compound	space group	case	theory	result
Au2Cu8Si	-	(100)-oriented slab, about 13 Å thick, orientation given in the ordered crystal's axes, with silver in place of the outermost gold	DFT (PBEsol)	WF 4.28 eV
Zr2CoGe	#11	-	SOGGA	DOS near EF (about ±0.2 eV) 0.991 states/eV per atom